amorphous oxide of In and Zn in the atomic ratio 1:1, O atom (bonded to 3 In and 1 Zn; 2.87 Å from the defect) at an O vacancy holding one H (charge +1; as H on metal; the missing O was bonded to 3 In and 1 Zn; nearest metals Zn at 1.8 Å, In at 2.2 Å, In at 2.3 Å, In at 2.8 Å and In at 2.9 Å) by HSE06 on r²SCAN geometries (remark: such values missed their lab check; a learned potential made the glass) → C_Q(¹⁷O) 1.21 MHz
amorphous Ga-Zn oxide (Ga:Zn = 5:1), O atom (bonded to 3 Ga and 1 Zn; 2.90 Å from the defect) at an O vacancy holding two H (charge +2; as one H on metal and a hydroxyl; the missing O was bonded to 3 Ga; nearest metals Ga at 1.8 Å, Ga at 2.0 Å, Ga at 2.2 Å, Ga at 3.1 Å and Zn at 3.6 Å) by LAK on r²SCAN geometries (remark: such values missed their lab check; a learned potential made the glass) → C_Q(¹⁷O) -1.93 MHz
amorphous oxide of In and Zn in the atomic ratio 5:1, O atom (bonded to 3 In and 1 Zn at 2.14 to 2.25 Å), defect-free, quenched sample 6 by LAK on r²SCAN geometries (remark: such values missed their lab check; a learned potential made the glass) → C_Q(¹⁷O) 2.10 MHz
amorphous In-Ga-Zn oxide (In:Ga:Zn = 2:3:1), O atom (bonded to 3 Ga; 2.80 Å from the defect) at an O vacancy holding two H (charge 0; as two H on metals; the missing O was bonded to 1 In and 2 Ga; nearest metals Ga at 1.8 Å, In at 2.2 Å, Ga at 2.4 Å, Ga at 3.4 Å and Ga at 3.8 Å) by LAK on r²SCAN geometries (remark: such values missed their lab check; a learned potential made the glass) → C_Q(¹⁷O) 5.26 MHz
amorphous indium gallium zinc oxide with an atomic ratio of In:Ga:Zn = 10:1:1, O atom (bonded to 4 In; 3.76 Å from the defect) at interstitial H (charge -1; as a hydroxyl; nearest metals In at 2.5 Å, In at 2.7 Å, In at 2.8 Å, Ga at 2.8 Å and Ga at 2.9 Å) by LAK on r²SCAN geometries (remark: such values missed their lab check; a learned potential made the glass; it may ionize in a larger cell; metals trap two of the electrons, and in HSE06 such forms are almost never as stable as charge +1) → C_Q(¹⁷O) -1.16 MHz
amorphous Ga-Zn oxide (Ga:Zn = 1:1), O atom (bonded to 1 Ga and 3 Zn; 3.69 Å from the defect) at interstitial H (charge +1; as a hydroxyl; nearest metals Zn at 2.4 Å, Zn at 2.4 Å, Zn at 2.6 Å, Ga at 2.7 Å and Zn at 2.7 Å) by r2SCAN meta-GGA (remark: such values missed their lab check; a learned potential made the glass; includes a lasting rearrangement of the glass) → C_Q(¹⁷O) -3.23 MHz, electric field gradient asymmetry parameter 0.64
amorphous indium gallium zinc oxide with an atomic ratio of In:Ga:Zn = 1:3:2, O atom (bonded to 1 In and 3 Zn; to 1 In and 2 Zn without the defect; 3.78 Å from the defect) at an O vacancy holding one H (charge -1; as H on metal; the missing O was bonded to 2 Ga and 1 Zn; nearest metals Ga at 1.5 Å, Ga at 1.7 Å, Zn at 2.3 Å, Ga at 3.2 Å and Ga at 3.3 Å) by LAK on r²SCAN geometries (remark: such values missed their lab check; a learned potential made the glass; metals trap two of the electrons, and in HSE06 such forms are almost never as stable as charge +1) → C_Q(¹⁷O) -2.49 MHz
amorphous oxide of Ga and Zn in the atomic ratio 1:5, O atom (bonded to 4 Zn; 3.37 Å from the defect) at an O vacancy holding two H (charge +2; as one H on metal and a hydroxyl; the missing O was bonded to 1 Ga and 3 Zn; nearest metals Ga at 1.7 Å, Zn at 2.1 Å, Zn at 2.1 Å, Zn at 2.3 Å and Zn at 3.4 Å) by HSE06 on r²SCAN geometries (remark: such values missed their lab check; a learned potential made the glass; the sign means little, as η is near 1) → C_Q(¹⁷O) 2.53 MHz
amorphous In-Ga-Zn oxide (In:Ga:Zn = 1:3:6), O atom (neighbours Ga at 1.82 Å (which has 4 O), Zn at 1.91 Å (4 O), In at 2.08 Å (4 O); 3.29 Å from the defect) at an O vacancy holding two H (charge 0; as two H on metals; the missing O was bonded to 4 Zn; nearest metals Zn at 1.8 Å, Zn at 2.1 Å, Zn at 2.4 Å, Zn at 2.8 Å and Ga at 3.4 Å) by LAK on r²SCAN geometries (remark: such values missed their lab check; a learned potential made the glass) → C_Q(¹⁷O) 4.65 MHz, electric field gradient asymmetry parameter 0.12
amorphous indium gallium zinc oxide with an atomic ratio of In:Ga:Zn = 2:1:2, O atom (bonded to 1 In, 1 Ga and 2 Zn; to 1 Ga and 2 Zn without the defect; 3.77 Å from the defect) at an O vacancy holding two H (charge +2; as one H on metal and a hydroxyl; the missing O was bonded to 1 In, 1 Ga and 1 Zn; nearest metals Ga at 1.7 Å, In at 2.3 Å, Zn at 2.4 Å, In at 3.3 Å and Zn at 3.4 Å) by LAK on r²SCAN geometries (remark: such values missed their lab check; a learned potential made the glass) → C_Q(¹⁷O) 1.41 MHz
amorphous oxide of Ga and Zn in the atomic ratio 1:2, O atom (bonded to 1 Ga and 3 Zn; 2.68 Å from the defect) at an O vacancy holding one H (charge +1; as H on metal; the missing O was bonded to 3 Ga; nearest metals Ga at 1.8 Å, Ga at 1.9 Å, Ga at 2.5 Å, Zn at 3.4 Å and Zn at 3.6 Å) by r2SCAN meta-GGA (remark: such values missed their lab check; a learned potential made the glass; includes a lasting rearrangement of the glass) → C_Q(¹⁷O) -2.56 MHz, electric field gradient asymmetry parameter 0.08
amorphous oxide of In and Ga in the atomic ratio 2:1, O atom (bonded to 2 In and 1 Ga; to 3 In and 1 Ga without the defect; 3.21 Å from the defect) at an O vacancy (charge +2; the missing O was bonded to 2 In and 1 Ga; nearest metals Ga at 1.9 Å, In at 2.5 Å, In at 2.8 Å, In at 3.2 Å and In at 3.6 Å) by HSE06 on r²SCAN geometries (remark: such values missed their lab check; a learned potential made the glass; includes a lasting rearrangement of the glass) → C_Q(¹⁷O) 4.65 MHz
amorphous Ga2O3, O atom (bonded to 3 Ga; 2.48 Å from the defect) at an O vacancy holding one H (charge +1; as H on metal; the missing O was bonded to 3 Ga; nearest metals Ga at 1.9 Å, Ga at 2.1 Å, Ga at 2.1 Å, Ga at 3.0 Å and Ga at 3.2 Å) by r2SCAN meta-GGA (remark: such values missed their lab check; a learned potential made the glass) → C_Q(¹⁷O) 4.45 MHz, electric field gradient asymmetry parameter 0.59
amorphous indium gallium zinc oxide with an atomic ratio of In:Ga:Zn = 4:1:1, O atom (bonded to 4 In; 3.00 Å from the defect) at interstitial H (charge -1; as H on metal; nearest metals In at 1.8 Å, In at 3.1 Å, In at 3.4 Å, In at 3.5 Å and In at 3.5 Å) by LAK on r²SCAN geometries (remark: such values missed their lab check; a learned potential made the glass; usually not the lowest form at this charge) → C_Q(¹⁷O) 1.42 MHz
amorphous In-Ga-Zn oxide (In:Ga:Zn = 5:1:3), O atom (bonded to 2 In and 1 Ga; 3.95 Å from the defect) at an O vacancy with one H 2.5 Å away (charge -1; as H on metal; the missing O was bonded to 3 In and 1 Zn; the metals nearest to the vacant site are In at 1.6 Å, In at 1.8 Å, Zn at 2.7 Å, In at 2.7 Å and In at 3.3 Å) by LAK on r²SCAN geometries (remark: such values missed their lab check; a learned potential made the glass; metals trap two of the electrons, and in HSE06 such forms are almost never as stable as charge +1) → C_Q(¹⁷O) 5.40 MHz
amorphous indium gallium zinc oxide with an atomic ratio of In:Ga:Zn = 3:1:1, O atom (bonded to 2 In and 1 Ga; 2.84 Å from the defect) at an O vacancy with one H 2.7 Å away (charge -1; as H on metal; the missing O was bonded to 2 In and 1 Ga; the metals nearest to the vacant site are In at 1.5 Å, Ga at 1.7 Å, In at 2.9 Å, Zn at 3.2 Å and In at 3.3 Å) by HSE06 on r²SCAN geometries (remark: such values missed their lab check; a learned potential made the glass; metals trap two of the electrons, and in HSE06 such forms are almost never as stable as charge +1; includes a lasting rearrangement of the glass) → C_Q(¹⁷O) 6.17 MHz
amorphous InGaZnO4, O atom (bonded to 3 In and 1 Zn; 3.20 Å from the defect) at an O vacancy with one H 4.2 Å away (charge -1; as H on metal; the missing O was bonded to 2 In, 1 Ga and 1 Zn; the metals nearest to the vacant site are In at 1.6 Å, In at 2.0 Å, Zn at 2.2 Å, Ga at 3.3 Å and Ga at 3.4 Å) by r2SCAN meta-GGA (remark: such values missed their lab check; a learned potential made the glass; metals trap two of the electrons, and in HSE06 such forms are almost never as stable as charge +1) → C_Q(¹⁷O) 1.41 MHz, electric field gradient asymmetry parameter 0.42
amorphous indium gallium zinc oxide with an atomic ratio of In:Ga:Zn = 2:1:1, O atom (bonded to 2 In, 1 Ga and 1 Zn; 3.33 Å from the defect) at an O vacancy with one H 2.2 Å away (charge -1; as H on metal; the missing O was bonded to 1 In and 2 Ga; the metals nearest to the vacant site are Ga at 1.0 Å, Ga at 1.8 Å, In at 2.7 Å, In at 3.0 Å and Zn at 3.4 Å) by HSE06 on r²SCAN geometries (remark: such values missed their lab check; a learned potential made the glass; metals trap two of the electrons, and in HSE06 such forms are almost never as stable as charge +1) → C_Q(¹⁷O) -1.87 MHz
amorphous indium gallium zinc oxide with an atomic ratio of In:Ga:Zn = 5:1:6, O atom (bonded to 2 In, 1 Ga and 1 Zn at 1.84 to 2.33 Å), defect-free, quenched sample 5 by r²SCAN with semicore states (remark: such values missed their lab check; a learned potential made the glass) → C_Q(¹⁷O) 3.79 MHz
amorphous indium gallium zinc oxide with an atomic ratio of In:Ga:Zn = 1:1:4, O atom (bonded to 1 Ga and 3 Zn; 3.88 Å from the defect) at interstitial H (charge -1; as a hydroxyl; nearest metals Zn at 2.4 Å, Ga at 2.6 Å, Zn at 2.6 Å, Ga at 2.7 Å and Zn at 2.8 Å) by r2SCAN meta-GGA (remark: such values missed their lab check; a learned potential made the glass; the structure isn't a minimum in HSE06; it may ionize in a larger cell; metals trap two of the electrons, and in HSE06 such forms are almost never as stable as charge +1; includes a lasting rearrangement of the glass) → C_Q(¹⁷O) -2.23 MHz, electric field gradient asymmetry parameter 0.52
amorphous In-Zn oxide (In:Zn = 1:2), O atom (bonded to 3 In and 1 Zn; 3.54 Å from the defect) at interstitial H (charge -1; as a hydroxyl; nearest metals Zn at 2.2 Å, Zn at 2.4 Å, Zn at 2.5 Å, In at 2.7 Å and In at 2.7 Å) by LAK on r²SCAN geometries (remark: such values missed their lab check; a learned potential made the glass; metals trap two of the electrons, and in HSE06 such forms are almost never as stable as charge +1; includes a lasting rearrangement of the glass; the sign means little, as η is near 1) → C_Q(¹⁷O) -1.75 MHz
amorphous oxide of In and Ga in the atomic ratio 1:2, O atom (bonded to 2 In and 1 Ga; 2.75 Å from the defect) at an O vacancy holding one H (charge +1; as H on metal; the missing O was bonded to 1 In and 2 Ga; nearest metals Ga at 1.9 Å, In at 2.3 Å, Ga at 2.5 Å, Ga at 2.8 Å and Ga at 3.5 Å) by r2SCAN meta-GGA (remark: such values missed their lab check; a learned potential made the glass; the sign means little, as η is near 1) → C_Q(¹⁷O) 4.34 MHz, electric field gradient asymmetry parameter 0.93
amorphous indium gallium zinc oxide with an atomic ratio of In:Ga:Zn = 2:1:3, O atom (bonded to 2 In, 1 Ga and 1 Zn at 1.89 to 2.30 Å), defect-free, quenched sample 6 by r²SCAN with semicore states (remark: such values missed their lab check; a learned potential made the glass) → C_Q(¹⁷O) -2.00 MHz
amorphous oxide of In and Ga in the atomic ratio 1:5, O atom (bonded to 1 In and 2 Ga; 2.89 Å from the defect) at interstitial H (charge -1; as a hydroxyl; nearest metals Ga at 2.5 Å, Ga at 2.6 Å, Ga at 2.8 Å, Ga at 3.0 Å and Ga at 3.2 Å) by LAK on r²SCAN geometries (remark: such values missed their lab check; a learned potential made the glass; metals trap two of the electrons, and in HSE06 such forms are almost never as stable as charge +1; includes a lasting rearrangement of the glass) → C_Q(¹⁷O) -4.55 MHz
amorphous oxide of In and Ga in the atomic ratio 1:1, O atom (bonded to 3 In; 3.92 Å from the defect) at interstitial H (charge -1; as a hydroxyl; nearest metals Ga at 2.5 Å, In at 2.5 Å, In at 2.7 Å, In at 2.7 Å and In at 2.8 Å) by r2SCAN meta-GGA (remark: such values missed their lab check; a learned potential made the glass; it may ionize in a larger cell; metals trap two of the electrons, and in HSE06 such forms are almost never as stable as charge +1; includes a lasting rearrangement of the glass) → C_Q(¹⁷O) 6.89 MHz, electric field gradient asymmetry parameter 0.08
amorphous In-Ga oxide (In:Ga = 3:1), O atom (bonded to 3 In; 3.55 Å from the defect) at an O vacancy (charge 0; the missing O was bonded to 4 In; nearest metals In at 1.7 Å, In at 2.2 Å, In at 2.4 Å, In at 2.8 Å and In at 3.3 Å) by LAK on r²SCAN geometries (remark: such values missed their lab check; a learned potential made the glass; it may ionize in a larger cell) → C_Q(¹⁷O) 6.15 MHz
amorphous indium gallium zinc oxide with an atomic ratio of In:Ga:Zn = 1:4:1, O atom (bonded to 1 In and 3 Ga; 3.20 Å from the defect) at interstitial H (charge -1; as a hydroxyl; nearest metals Ga at 2.4 Å, Ga at 2.7 Å, In at 2.8 Å, In at 3.0 Å and Ga at 3.1 Å) by r2SCAN meta-GGA (remark: such values missed their lab check; a learned potential made the glass; metals trap two of the electrons, and in HSE06 such forms are almost never as stable as charge +1) → C_Q(¹⁷O) 2.65 MHz, electric field gradient asymmetry parameter 0.48
amorphous In2O3, O atom (bonded to 4 In; 2.87 Å from the defect) at an O vacancy (charge +2; the missing O was bonded to 4 In; nearest metals In at 2.2 Å, In at 2.6 Å, In at 2.7 Å, In at 2.8 Å and In at 3.6 Å) by HSE06 on r²SCAN geometries (remark: such values missed their lab check; a learned potential made the glass; includes a lasting rearrangement of the glass; the sign means little, as η is near 1) → C_Q(¹⁷O) -1.23 MHz
amorphous In-Ga-Zn oxide (In:Ga:Zn = 1:2:1), O atom (bonded to 1 In and 2 Ga; 2.74 Å from the defect) at an O vacancy with one H 2.3 Å away (charge -1; as H on metal; the missing O was bonded to 1 In, 2 Ga and 1 Zn; the metals nearest to the vacant site are Ga at 1.6 Å, In at 1.7 Å, Ga at 2.5 Å, Zn at 2.6 Å and In at 3.7 Å) by HSE06 on r²SCAN geometries (remark: such values missed their lab check; a learned potential made the glass; metals trap two of the electrons, and in HSE06 such forms are almost never as stable as charge +1) → C_Q(¹⁷O) 5.19 MHz
amorphous oxide of In and Zn in the atomic ratio 2:1, O atom (bonded to 4 In at 2.07 to 2.25 Å), defect-free, quenched sample 4 by r²SCAN with semicore states (remark: such values missed their lab check; a learned potential made the glass) → C_Q(¹⁷O) 0.50 MHz
amorphous In-Zn oxide (In:Zn = 1:5), O atom (bonded to 4 Zn; 3.95 Å from the defect) at an O vacancy (charge +2; the missing O was bonded to 2 In and 2 Zn; nearest metals Zn at 2.3 Å, Zn at 2.4 Å, In at 2.4 Å, In at 2.7 Å and Zn at 2.9 Å) by r2SCAN meta-GGA (remark: such values missed their lab check; a learned potential made the glass) → C_Q(¹⁷O) -1.93 MHz, electric field gradient asymmetry parameter 0.65
amorphous oxide of In and Zn in the atomic ratio 1:3, O atom (bonded to 4 Zn; 2.88 Å from the defect) at interstitial H (charge +1; as a hydroxyl; nearest metals Zn at 2.3 Å, Zn at 2.4 Å, In at 2.6 Å, In at 2.8 Å and In at 2.9 Å) by r2SCAN meta-GGA (remark: such values missed their lab check; a learned potential made the glass) → C_Q(¹⁷O) 1.71 MHz, electric field gradient asymmetry parameter 0.41